Computed values

compound; space group; system; theory; remark; result
TaRu3Si2; P4/mmm; -; OFR2; -; volume 13.4 Å³/atom
Ag-Cu-Al compound Ag2Cu3Al; P2/m, No. 10; -; GGA-PBEsol; -; bulk modulus 137 GPa
Ca-Pb compound Ca5Pb3; P63/mcm, No. 193; (10-11) slab, d_slab = 10.4 Å; r²SCAN; -; "mean distance to the nearest neighbour 3.163 Å; distance between the film's outermost nuclei 9.112 Å; shortest distance between two atoms 3.020 Å"
CsMgI3 (cesium magnesium iodide); P63/mmc, No. 194; (10-10) slab, d_slab = 14.1 Å; r2SCAN+D4; doubtful: it includes the strain energy of another functional's geometry; surface energy 0.11 J/m2
TiCrCl6 (titanium chromium chloride); -; two-dimensional crystal; SOGGA; -; net magnetic moment 0.50 μB/atom
Y3CuO6 (yttrium copper oxide); P-1, No. 2; -; GGA-PBEsol; -; volume 12.6 Å³/atom
HfTiNiSi3; Amm2; -; MACE-MPA-0 (machine-learned potential); -; "shear modulus (Hill average) 61.78 GPa; Young's modulus (Hill average) 159.9 GPa; Poisson's ratio (Hill average) 0.294; longitudinal speed of sound in a polycrystal 5.563 km/s; transverse speed of sound in a polycrystal 3.002 km/s; elastic Debye temperature 405.4 K"
cation-ordered rock-salt lithium orthoniobate; -; cadmium replacing lithium, sublattice concentration 1/12; r²SCAN; -; "net spin moment of the cell 1 μB; largest spin moment on one atom 0.344 μB"
RhZn7; Fm-3m; -; HISS; -; density of states within about 0.4 eV of the Fermi level 0.268 states/eV per atom
Sc6Se5S (010); C2/m, No. 12; d_slab = 17.1 Å; r2SCAN+D3(BJ); -; surface energy 1.08 J/m2
Nb4WSi3 (niobium tungsten silicide); I4/mcm, No. 140; -; PET-OMat-S (machine-learned potential); -; "shear modulus (Hill average) 101.1 GPa; Young's modulus (Hill average) 258.9 GPa; elastic constant C11 370.5 GPa; elastic constant C12 129.9 GPa; elastic constant C13 107.2 GPa; elastic constant C33 345.2 GPa"
Cs2Rh2NiS4; Fmmm; -; r²SCAN; doubtful; bulk modulus 26 GPa
La-Y-Au-Zn compound LaYAuZn; P4mm, No. 99; (110) slab, d_slab = 5.1 Å; PET-MAD-S 1.6 (machine-learned potential); -; surface energy 0.92 J/m2
KBa2BiO; P4/mmm; neutral Bi vacancy, 40-atom cell; HSE; -; "calculated widest gap near the Fermi level 0.431 eV; calculated gap between filled and empty levels 0.000 eV"
Mg2La3Ag; P4/mmm; (110) surface, 11.0 Å film; r²SCAN; -; density of states within about 0.2 eV of the Fermi level 1.069 states/eV per atom
La9In3N2 (lanthanum indium nitride); P-3m1, No. 164; carbon replacing nitrogen, sublattice concentration 1/4; r2SCAN+D4; -; density of states within about 0.4 eV of the Fermi level 0.788 states/eV per atom
Ca-Mg-Ag compound CaMg5Ag2; Immm, No. 71; (100) slab, d_slab = 5.4 Å; r²SCAN; doubtful; density of states within about 0.2 eV of the Fermi level 0.443 states/eV per atom
Hf-Pd-Cu compound HfPd5Cu2; C2/m, No. 12; neutral vacancy on the hafnium sublattice, simulation box of 32 atoms; HSE03; -; density of states within about 0.4 eV of the Fermi level 0.357 states/eV per atom
BiSbAs2; R3m, No. 160; sulfur replacing arsenic (next to 3 Sb), sublattice concentration 1/14; r2SCAN+D3(BJ); -; density of states within about 0.4 eV of the Fermi level 0.266 states/eV per atom
LiTl2GaF6 (lithium thallium gallium fluoride); P-3m1, No. 164; (11-20) slab, d_slab = 11.7 Å; GGA-PBEsol; -; calculated smallest direct gap 4.716 eV
ordered Sn0.5Si0.5O2; Pmmm, No. 47; -; GGA-PBEsol; -; volume 10.1 Å³/atom
Ni3In; Pm-3m; Cd substituting for In, 1 in 8; GGA-PBEsol; -; substitution energy 0.87 eV
Ir-Cu compound IrCu; C2/m, No. 12; (100) slab, d_slab = 17.1 Å; MS-B86bl; -; work function 5.14 eV
Pd-Ni-Sn compound Pd2NiSn4; R-3m, No. 166; -; GGA-PBEsol; -; lowest optical phonon at the zone centre (negative if imaginary) 67.37 cm⁻¹